Simulation summary

## NbHPo<sub>2</sub> (R3m, #160)
r2SCAN+rVV10 results
field gradient Vzz (Nb): -2.50 ×10²¹ V/m²
field gradient's asymmetry (Nb): 0.00
quadrupole coupling size (Nb): 19.4 MHz
highest NQR line (Nb): 3.23 MHz
field gradient Vzz (H): -0.42 ×10²¹ V/m²
field gradient's asymmetry (H): 0.00

## CsTl<sub>3</sub>Po<sub>2</sub> (Immm, #71)
r2SCAN+rVV10 results
field gradient Vzz (Cs): -3.23 ×10²¹ V/m²
field gradient's asymmetry (Cs): 0.79
quadrupole coupling size (Cs): 0.268 MHz
highest NQR line (Cs): 0.054 MHz

## RuHBrCl<sub>6</sub> (C2, #5)
r2SCAN+rVV10 results
field gradient Vzz (Ru): 14.3 ×10²¹ V/m²
field gradient's asymmetry (Ru): 0.92
quadrupole coupling size (Ru): 159 MHz
highest NQR line (Ru): 42.7 MHz
field gradient Vzz (H): 0.61 ×10²¹ V/m²
field gradient's asymmetry (H): 0.30

## ScHfAs<sub>2</sub> (I4<sub>1</sub>/amd, #141)
DFT (r2SCAN) results
field gradient Vzz (Sc): 0.63 ×10²¹ V/m²
field gradient's asymmetry (Sc): 0.00
quadrupole coupling size (Sc): 3.35 MHz
highest NQR line (Sc): 0.718 MHz
field gradient Vzz (Hf): -1.11 ×10²¹ V/m²
field gradient's asymmetry (Hf): 0.00

## Sr<sub>3</sub>TiIrO<sub>7</sub> (I4mm, #107)
DFT (r2SCAN) results
field gradient Vzz (Ti): -0.48 ×10²¹ V/m²
field gradient's asymmetry (Ti): 0.00
quadrupole coupling size (Ti): 2.90 MHz
highest NQR line (Ti): 0.621 MHz

## DyAl<sub>3</sub> (Pm-3m, #221)
DFT (r2SCAN) results
field gradient Vzz (Dy): 0.00 ×10²¹ V/m²
field gradient Vzz (Al): 2.12 ×10²¹ V/m²
field gradient's asymmetry (Al): 0.00
quadrupole coupling size (Al): 7.50 MHz
highest NQR line (Al): 2.25 MHz

## TiMn<sub>6</sub>Ge<sub>6</sub> (P6/mmm, #191)
DFT (r2SCAN) results
field gradient Vzz (Ti): -4.26 ×10²¹ V/m²
field gradient's asymmetry (Ti): 0.00
quadrupole coupling size (Ti): 25.4 MHz
highest NQR line (Ti): 5.45 MHz
field gradient Vzz (Mn): -5.19 ×10²¹ V/m²
field gradient's asymmetry (Mn): 0.39

## ordered Zr<sub>0.2</sub>Ti<sub>0.8</sub>Ir (P4/mmm, #123)
DFT (r2SCAN) results
field gradient Vzz (Zr): -7.10 ×10²¹ V/m²
field gradient's asymmetry (Zr): 0.00
quadrupole coupling size (Zr): 30.2 MHz
highest NQR line (Zr): 9.06 MHz

## Y2CuAg (P4/mmm)
DFT (r2SCAN) results
field gradient Vzz (Y): 0.60 ×10²¹ V/m²
field gradient's asymmetry (Y): 0.94
field gradient Vzz (Cu): -0.17 ×10²¹ V/m²
field gradient's asymmetry (Cu): 0.00
quadrupole coupling size (Cu): 0.910 MHz
highest NQR line (Cu): 0.455 MHz

## Sr2Zn2In3 (Cmcm)
DFT (r2SCAN) results
field gradient Vzz (Zn): -3.06 ×10²¹ V/m²
field gradient's asymmetry (Zn): 0.67
quadrupole coupling size (Zn): 9.04 MHz
highest NQR line (Zn): 2.53 MHz

## RbCd<sub>2</sub>InCl<sub>6</sub> (C2/c, #15)
r2SCAN+rVV10 results
field gradient Vzz (Rb): 2.01 ×10²¹ V/m²
field gradient's asymmetry (Rb): 0.50
quadrupole coupling size (Rb): 6.50 MHz
highest NQR line (Rb): 3.38 MHz
field gradient Vzz (Cd): -8.62 ×10²¹ V/m²
field gradient's asymmetry (Cd): 0.64

## La<sub>2</sub>Ni<sub>3</sub>RhAs<sub>4</sub> (P-4m2, #115)
DFT (r2SCAN) results
field gradient Vzz (La): 1.34 ×10²¹ V/m²
field gradient's asymmetry (La): 0.29
quadrupole coupling size (La): 6.68 MHz
highest NQR line (La): 1.42 MHz
field gradient Vzz (Rh): -4.64 ×10²¹ V/m²
field gradient's asymmetry (Rh): 0.00